Simulation summary

## monoclinic indium gallium zinc oxide InGaZnO4 (space group P2/m), F–Li complex (F_O–Li_Zn), Ga and Zn ordered in rows, charge +2, spin 1, on the O site with 3 In and 1 Zn at a mean 2.12 Å, about C1 symmetry
r²SCAN on HSE06 geometries results
combined contribution of all fluorine atoms to the net spin magnetisation: 0.01 electrons
combined contribution of all gallium atoms to the net spin magnetisation: -0.04 electrons
combined contribution of all indium atoms to the net spin magnetisation: -0.01 electrons
combined contribution of all lithium atoms to the net spin magnetisation: -0.01 electrons
combined contribution of all oxygen atoms to the net spin magnetisation: 1.98 electrons
combined contribution of all zinc atoms to the net spin magnetisation: 0.06 electrons

## alpha-quartz O2Si (space group P3_221), F–H complex (F_i–H_i), charge -1, spin 1/2, about C1 symmetry
HSE06 results
remark: this charge is never the stable one
combined contribution of all fluorine atoms to the net spin magnetisation: 0.01 electrons
combined contribution of all hydrogen atoms to the net spin magnetisation: 0.81 electrons
combined contribution of all oxygen atoms to the net spin magnetisation: 0.17 electrons
combined contribution of all silicon atoms to the net spin magnetisation: 0.00 electrons

## monoclinic HfO2, F dopant on an O site (F_O), charge 0, spin 1/2, on the O site with 3 Hf at a mean 2.08 Å, about C1 symmetry
r²SCAN on HSE06 geometries results
combined contribution of all fluorine atoms to the net spin magnetisation: 0.01 electrons
combined contribution of all hafnium atoms to the net spin magnetisation: 0.64 electrons
combined contribution of all oxygen atoms to the net spin magnetisation: 0.35 electrons

## zinc oxide ZnO, F–vacancy complex (F_O–V_Zn), charge +1, spin 1, about Cs symmetry
PBEsol on HSE06 geometries results
combined contribution of all fluorine atoms to the net spin magnetisation: 0.00 electrons
combined contribution of all oxygen atoms to the net spin magnetisation: 1.72 electrons
combined contribution of all zinc atoms to the net spin magnetisation: 0.28 electrons